Computed values

| Formula | Space group | Functional | Remark | εs | expt. |
|---|---|---|---|---|---|
| cubic Li2S | - | PBE | - | 7.7 | - |
| MgSiO3 | R3c | PBEsol | - | 12.9 | MgSiO3 (phase not stated): static permittivity = 6 (ceramic, at 1 MHz) |
| Hf2ZrSi3N8 | P1, triclinic | PBEsol | - | 20.1 | - |
| Be2Zn3CdTe6 | P1 | PBEsol | - | 10.7 | - |
| AlGa2B3N6 | Cm | PBEsol | - | 10.6 | - |
| Ti2GeO6 | C2, monoclinic | PBE | - | 7.3 | - |
| wurtzite ZnS | P63mc | PBEsol | - | 8.8 | ZnS (cubic, F-43m): static permittivity = 8.4 |
| thiogallate-type CdAl2S4 | - | PBEsol | - | 8.2 | - |
| vacancy-ordered double perovskite Cs2SnCl6 | - | PBEsol | - | 6.1 | - |
| ordered Cs0.5Rb0.5H | P4/mmm, tetragonal | PBEsol | - | 10.8 | - |
| AlB3P4 | P-43m, cubic | PBEsol | doubtful | 10.5 | - |
| tetragonal perovskite PbTiO3 | - | PBEsol | - | 77.8 | static permittivity = 200 (tetragonal perovskite, 298 K) |